distorted, bare (100) slab of cubic TaN, C atom (bonded to 3 H and C; one of 4 alike) of intact adsorbed Hf(NEtMe)4, adsorbed at an areal density of 0.65/nm² / r²SCAN+rVV10 (remark: the thin slab distorts; the surface is metastable, as it has a lower form) / bond length C-H 1.09 Å / bond length C-C 1.53 Å / height above the adsorbate-free surface's top heavy atom 5.6 Å